| compound | system | method | remark | result |
|---|---|---|---|---|
| hexagonal wurtzite GaN | (0001) film, 0% biaxial strain, lowest-barrier unconstrained switching path found, 48 f.u. | HSE06 on r2SCAN+rVV10 geometries | - | calculated band gap (at the transition state) 3.15 eV |
| zinc-blende-type Ga0.75Sc0.25N alloyed with B at a cation fraction of 16.7% | σ = 0, single SQS configuration, Ga28Sc12B8N48 | r2SCAN | the same calculation in HSE06 missed its lab check | calculated band gap (counting any defect levels) 1.80 eV |
| monoclinic (P21/c) ZrO2 with Gd on 3.12% of the cation sites, Ga on 3.12% of the cation sites and compensating vacancies on 1.56% of the O sites | stress-free, one quasi-random Zr30GdGaO63 cell | HSE06 on r2SCAN+rVV10 geometries | not checked against measurements; 4f levels left out | calculated band gap (counting any defect levels) 5.26 eV |
| 180°-twisted bilayer with a lower WSe2 layer on AbA sites and an upper MoSe2 layer on BaB sites | registry given bottom first, anions in caps, strained to a shared lattice constant a | HSE06 on r2SCAN+rVV10 geometries | not checked against measurements | calculated band gap 1.69 eV |
| Pca2_1 HfO2 with 12.5 cat.% Y filling consecutive cation layers one by one along the a axis and compensating V_O on 3.12% of O sites | shift-across path via Pbcm (O crosses the cation planes), homogeneous reversal, Hf28Y4O62 cell, zero stress | HSE06 on r2SCAN+rVV10 geometries | - | calculated band gap (at the transition state) 5.05 eV |
| lutetium-doped Al0.83Sc0.17N, rocksalt phase, doping level 2.08% of cation sites | σ = 0, single SQS configuration, Al39Sc8LuN48 | HSE06 on r2SCAN+rVV10 geometries | this method missed its lab check | calculated band gap (counting any defect levels) 3.17 eV |
| 180° domain boundary on (31-40) in wurtzite CdSe | IDB* wall with one kink per 3.5 unit cells, moving by kink propagation | r2SCAN+rVV10 | not checked against measurements; small changes of the gap are unreliable | calculated band gap (of a single domain, on the supercell's k-mesh) 1.09 eV; calculated band gap (with the walls, on the supercell's k-mesh) 1.12 eV; ΔE_VBM relative to a single domain 0.00 eV; CBM shift with respect to the single domain 0.03 eV |
| wurtzite AlN with Be on 2.08% of the cation sites and O on 2.08% of the anion sites | stress-free, one quasi-random Al47BeN47O cell | HSE06 | this method missed its lab check | calculated band gap (counting any defect levels) 5.59 eV |